Simulation summary

ωB97M-V/SMD//B3LYP-D4 predicts that OH⁻-mediated In–N bond scission in the InN model cluster In(OH)2(H2O)-NHIn(OH)2(H2O) in water (3 further explicit waters, etchant at 1 mol/L, hydrolysis) (remark: this method missed its lab check; the change with temperature is unreliable; the metal has fewer neighbors than in many solids, so may react far more easily than its film; the metal may hold too few waters; ωB97M-V's barriers on metals are below measured ones; forms with a further bridge, which can be much lower, were left out) has a log10 of the pseudo-first-order Eyring rate constant per bond in s⁻¹ at 80 °C and 1 mol/L etchant of 3.9.
rev-vdW-DF2 gives TaI5 adsorbed on Si-terminated TaSi2(10-12) precovered with 7.9 Cl per nm² (1.53 nm² cell) (remark: the surface itself rearranges; the layer rearranges into a lower form than its reference; an adsorbed state may be short-lived; may include a further rebuilding of the surface) a maximum Ta-I bond length within the adsorbate of 2.72 Å.
r2SCAN predicts that the Si_Hf-Li_i associate in monoclinic hafnium oxide (charge +1, atom: Li with 5 O at 1.90 to 2.08 Å, 1 Si at 2.43 Å and 1 Hf at 2.78 Å, part of the defect) has a ground-state q_Bader(Li) of 0.84 e.
r2SCAN ΔSCF predicts that an Al atom (bonded to 5 O at 1.79 to 2.04 Å; 4.8 Å into the amorphous Al2O3 from the electrode's outer plane) in a stack of amorphous Al2O3 film between (110)-oriented molybdenum electrodes (remark: atoms' shifts narrowly missed their lab check; one small model of the interface; the stack has a lower, rebuilt form; the shift's zero is unsure by a few tenths of an eV; the frozen core made Al's shifts 12% off in test molecules) has a ΔE_B(Al 2p) relative to the a-Al2O3 average taken 3–5.5 Å from the metal electrode of -0.04 eV.
r2SCAN+rVV10 on r2SCAN geometries predicts that an extra Ni atom in FSG dielectric (SiOF) (7% F) (charge -1, Fermi level at mid-gap, mean over cells' lowest sites) (remark: not checked against measurements; the glass is a bond-switching model) has a heat of solution relative to bulk Ni of 4.82 eV and a solution energy referenced to the isolated Ni atom of -0.03 eV.
r2SCAN on r2SCAN+rVV10 geometries predicts that an unsupported (110) slab of rutile TiO2 (space group P42/mnm) containing 6 cation layers (2×1 cell, bare, doped with 2 La for Ti and 1 O vacancy per 38 Å² cell, dopants in the middle layers) (remark: not checked against measurements) has a solution energy (taking up hexagonal La2O3 and giving off rutile TiO2) of 0.543 eV per La and an absolute difference in vacuum-level step between the doped and undoped films of 0.53 eV.
LAK with a full core hole on r2SCAN geometries gives an O atom (neighbours In at 2.15 Å (which has 5 O), In at 2.16 Å (6 O), In at 2.25 Å (4 O), In at 2.34 Å (5 O); 2.33 Å from the defect) at an O vacancy (charge 0; the missing O was bonded to 4 In; nearest metals In at 1.7 Å, In at 2.2 Å, In at 2.3 Å, In at 2.6 Å and In at 3.8 Å) in amorphous In2O3 (1 eV broadening, energy scale calibrated to ZnO's measured peak) (remark: not checked against measurements; a learned potential made the glass; it may ionize in a larger cell; includes a lasting rearrangement of the glass) a maximum cross-section σ_max of the 1st of 2 O K-edge absorption peaks of 1.08 Mb and a σ_abs at O K-edge peak 2 of 2 of 0.60 Mb.
rev-vdW-DF2//r2SCAN+rVV10 predicts that the removal of one surface atom as H2O(g) on reconstructed α-cristobalite SiO2(101) bearing NH2, after adsorption of 1.2 HCl/nm² (1.63 nm² cell) (remark: not checked against measurements; an upper bound; the surface is metastable, as it has a lower form) has an energy of removal at the most favourable site found, using surface ligands where any are needed of 3.88 eV.